Computed values

We ran MACE-MPA-0 (machine-learned potential) on TaNb₃N₄ [P6̄m2] and found that its wavenumber of the lowest-lying optical phonon at the Brillouin zone centre (negative if imaginary) is 104.3 1/cm.
When CdZnTe2 [R3m] (-2.4% biaxial strain in the (0001) plane) is calculated with PET-OMat-S (machine-learned potential), the wavenumber of the lowest-lying optical phonon at the Brillouin zone centre (negative if imaginary) is 33.59 1/cm.
When InTe [P63/mmc] is calculated with GGA-PBEsol, the wavenumber of the lowest-lying optical phonon at the Brillouin zone centre (negative if imaginary) is 65.90 1/cm.
When TiBiFe₂O₆ [R3] is calculated with SevenNet-l3i5 (machine-learned potential), the wavenumber of the lowest-lying optical phonon at the Brillouin zone centre (negative if imaginary) is 97.55 1/cm.